First-principles data

r²SCAN run on cubic inverse perovskite Ca3SiO, Ge_Si, sublattice concentration 1/7 finished: lattice constant a = 4.697 Å, mean distance from the doped site to its 12 nearest neighbours = 3.324 Å, change in volume per atom = 0.092 %
PBEsol run on pentavanadium octasulfide (V5S8) (C2/m), Ta_V (site 2 of 3), sublattice concentration 1/10 finished: substitution energy = -0.1 eV
PBEsol run on Sr2CoReO6 (P21/c), N_O (site 1 of 3), sublattice concentration 1/24 (remark: not the ground state) finished: substitution energy = 2.5 eV
r²SCAN run on Y5NiSe4 (I4/m), (100) surface, 8.9 Å film finished: work function = 2.7 eV
r²SCAN run on NaLiMnI2Br2 (C2) (remark: doubtful: the cell and its end members may not have kept one structure) finished: energy of mixing from NaLiMnI4 and NaLiMnBr4 in the I-4 structure = -3.076 meV/atom
r²SCAN run on Sc6NiGa2 (P-62m) finished: lattice constant a = 7.811 Å, lattice constant c = 3.476 Å
MACE-MPA-0 (machine-learned potential) run on Mn2SnS6 (C2/m), V_S^0 (next to 1 Mn and 2 Sn), pure-element reservoirs, 27-atom supercell (remark: doubtful: it includes the strain energy of another functional's geometry) finished: formation energy = 1.0 eV
r²SCAN run on Ru2CoCuAl4 (P4mm), (110)-oriented surface, 8.4-Å-thick slab finished: density of states within about 0.2 eV of the Fermi level = 0.500 states/eV per atom, spin polarisation near the Fermi level = -8.75 %, largest spin moment on one atom = 1.112 μB
PBEsol run on RaCrS2 (P4/nmm), Cl_S (6-fold site), sublattice concentration 1/16 finished: density of states within about 0.4 eV of the Fermi level = 0.277 states/eV per atom, spin polarisation near the Fermi level = 47.02 %, net spin moment of the cell = 32.48 μB, largest spin moment on one atom = 3.470 μB
HSE06 run on Ag2CoAlF7 weberite finished: computed widest gap near the Fermi level = 3.139 eV, computed gap between filled and empty levels = 3.139 eV, largest spin moment on one atom = 2.731 μB
revM11 run on ZnSnAsSb (Cc) finished: computed widest gap near the Fermi level = 4.076 eV, computed gap between filled and empty levels = 4.076 eV
rVV10 run on Hf3VS2Se6 (Cm), 2D form, 1 monolayer finished: work function = 5.7 eV